Simulation summary

Formula  Space group  System  Method  Remark  Result
rhombohedral HfV3C4  #166  neutral hafnium-on-vanadium antisite defect (Hf_V) (site 2 of 2), 32 atoms per supercell, pure elements as reference  SevenNet-0 (machine-learned potential)  -  energy of formation -0.4 eV
orthorhombic La2OSe2(100)  #36  4.2 Å thick film  HSE06  -  computed band gap E_g 3.6 eV
Cr2GaC  R-3m  (11-20) surface, 8.5 Å film  LDA  -  magnetic moment 0.5 μB per atom
monoclinic Ni2Cu3Al4In  #8  -  r2SCAN  -  average bond length from Al to its 10 closest atoms 2.682 Å; average bond length from In to its 10 closest atoms 2.711 Å
WAl3  Fmmm  -  r2SCAN  -  unit-cell parameter a 5.390 Å; unit-cell parameter b 5.388 Å; unit-cell edge length c 8.223 Å; mass per unit volume 7.364 g/cm3; mean NN distance 2.694 Å; average bond length from W to its 12 closest atoms 2.767 Å
tetragonal ordered HgSe0.125Te0.875  #111  gallium replacing mercury (Ga_Hg) (next to 1 Se and 3 Te), with 12.5% gallium  r2SCAN  -  unit-cell parameter a 6.535 Å; unit-cell edge length c 12.93 Å; ⟨d_NN⟩ (dopant site, 4-fold coordination) 2.629 Å; relative variation of the volume per atom -0.665 %
orthorhombic PtPd8Sn2(001)  #71  11.8 Å thick film  r2SCAN+SOC  -  density of states N(E) averaged over approximately E_F ± 0.2 eV 0.535 states/eV per atom
tetragonal Fe2TlS2(100)  #139  5.4 Å thick film  PBEsol+DMFT  -  largest paramagnetic-state d-shell local moment at long times 1.582 μB; largest instantaneous d-shell moment m_inst 2.234 μB; mass enhancement m*/m 3.106
monoclinic Sr2PdZn5  #11  copper replacing zinc (Cu_Zn) (3-fold site), substituted fraction x = 1/20  r2SCAN  -  substitution energy 0.5 eV
monoclinic KAs2(010)  #12  10.9 Å thick film  r2SCAN+D3(BJ)-ATM  doubtful: it includes the strain energy of another functional's geometry  surface energy γ 0.5 J/m^2
trigonal Rb2LiTiCl6(10-10)  #164  6.0 Å thick film  PBEsol+SOC  -  magnetic moment 0.1 μB per atom
USiS  P4/nmm  neutral S vacancy, 24-atom cell, from the pure elements  PBEsol  -  energy of formation 4.7 eV